1. Mo solute at the Σ9(114)[11̄0] STGB in fcc Rh, solute replacing Rh at the GB plane, 1.23 nm² of boundary per solute atom: r2SCAN (remark: this method missed its lab check) impurity segregation energy with respect to the substitutional position in bulk Rh (negative = attractive) -0.04 eV
2. monoclinic HfO₂ (space group P2₁/c), Si–Si defect pair (Si_Hf–Si_Hf), spin magnetic moments of 0 and 1 μB in charge states 0 and -1, respectively: HISS (remark: one charge is never the lowest (negative U)) mass-weighted atomic displacement between the relaxed 0 and -1 charge states 6.59 amu^½ Å, ΔR_max between charge states 0 and -1 0.81 angstrom
3. amorphous In-Zn-O with In:Zn = 1:3, O atom (bonded to 2 In and 2 Zn; 3.73 Å from the defect) at an O vacancy holding one H (charge -1; as H on metal; the missing O was bonded to 3 In and 1 Zn; nearest metals Zn at 1.8 Å, In at 1.9 Å, Zn at 2.0 Å, In at 2.8 Å and In at 3.7 Å): LAK on r²SCAN geometries (remark: such values missed their lab check; a learned potential made the glass; it may ionize in a larger cell; metals trap two of the electrons, and in HSE06 such forms are almost never as stable as charge +1; includes a lasting rearrangement of the glass) ¹⁷O NMR quadrupolar coupling parameter C_Q -1.85 MHz
4. diamond cubic Si (space group Fd-3m), Au on Si's site next to Sn on Si's site, charge 0, spin 1/2, about Cs symmetry, nucleus: Au with 3 Si at 2.36 to 2.40 Å and 1 Sn at 2.67 Å, part of the defect, 2.4 Å from the atom with the most spin: PBEsol on HSE06 geometries N↑ − N↓ in the atom's Voronoi cell 0.144 electrons
5. step NH₃* + O* → NH₂* + OH* on Ru(101̄5) with a preadsorbed O coverage of 8.9 nm⁻², supercell area of 1.35 nm²: harmonic transition-state theory on RPBE//rev-vdW-DF2 (remark: the layer rearranges into a higher form than its reference, and a lower one may exist; the search may have missed a lower arrangement of the layer) 200 °C forward rate constant per site at unit coverages, log10(k/s⁻¹) 0.8, 300 °C forward rate constant per site at unit coverages, log10(k/s⁻¹) 2.9, 400 °C forward rate constant per site at unit coverages, log10(k/s⁻¹) 4.4
6. near-interface N vacancy in Si₃N₄/GaN(11̄00), 3-coordinated site (all Si) in amorphous Si₃N₄, 1.3 Å away from interface 2: HSE06 (remark: one site in one model; the defect moves or rebonds away from this site) total spin magnetization in charge state +2 1 μ_B, nearest Si–Si spacing across the vacancy for q = +2 3.25 angstrom, largest atomic Hirshfeld spin population, on Si, charge state +2 0.53 μ_B
7. α-cristobalite SiO2(101) with 4.9 single silanols per nm², band of the rock of CH3 bonded to Mo (mixed with the Mo-C stretch of CH3 bonded to Mo; the lower in wavenumber of 2 such; one mode per cell) at the reacting site after the step O-MoCl4* + AlMe3 → O-MoMeCl3* + AlMe2Cl (earlier: MoCl5 binds at O-H and loses Cl as HCl), 1.6 nm² cell: PBEsol (remark: such values missed their lab check in r2SCAN+rVV10; the product may have lower forms) harmonic frequency ω 616 cm^-1
8. reaction Ru(acac)3* → Ru(CH3C(O)CC(CH3)O)(acac)2* + H* on Al-terminated RuAl(100) precovered with 2.5 CH3 per nm², 1.61 nm² cell, acac: acetylacetonate: rev-vdW-DF2 (remark: this method missed its lab check on clean surfaces' barriers; any barrier to entering the layer is left out) E_TS relative to the gas-phase reactant -1.53 eV